Calculated properties

Formula & Symmetry & measured & Functional & Heat of formation [eV atom⁻¹] \\
\hline
AgGaTe2 & I-42d & formation enthalpy -140.2 kJ/mol & r2SCAN+rVV10 & -0.3 \\
TaSnO$_{3}$ & No. 5 & - & r2SCAN meta-GGA & -2.4 \\
ordered Sr$_{0.5}$Ca$_{1.5}$LaBiO$_{6}$ & No. 1 & - & r2SCANh & -2.6 \\
Cd$_{3}$Nd$_{4}$ & No. 148 & - & r2SCAN meta-GGA & -0.3 \\
ordered Ba$_{0.25}$Ca$_{0.75}$TiO$_{3}$ & No. 107 & - & r2SCANh & -3.4 \\
ThCeSi$_{4}$ & No. 119 & - & r2SCAN meta-GGA & -0.6 \\
orthorhombic CaF$_{2}$ & - & CaF2 (Fm-3m): formation enthalpy -290.3 kcal/mol & rev-vdW-DF2 & -4.1 \\
InRh$_{2}$As & No. 4 & - & r2SCAN+rVV10 & -0.4 \\